Calculated properties

formula; space group; system; method; remark; Huang–Rhys factor in charge state 0, starting from the geometry of charge state -1; ħΩ (charge 0, 0/-1 configuration coordinate) [meV]; ħΩ (charge -1, 0/-1 configuration coordinate) [meV]
beta-trisilicon tetranitride; P63/m; interstitial H atom paired with a B dopant on a Si site, net spin 0 μB at charge 0 and 1 μB at charge -1, in a metastable form at charge 0; HSE06; "a lower electronic state was found; one charge is never the lowest (negative U); one vibration describes it poorly; such values missed their lab check"; 16; 318; 62